Calculated properties

| Compound | Space group | Method | CBM effective mass [m0] |
|---|---|---|---|
| MoSSe | P-6m2 | PBE | 0.65 |